Calculated properties

cubic gallium nitride (100) with an orthorhombic bismuth trifluoride (010) overlayer | r²SCAN+rVV10 with HSE06 band edges | band offset VBM(BiF3) − VBM(GaN): -1.72 eV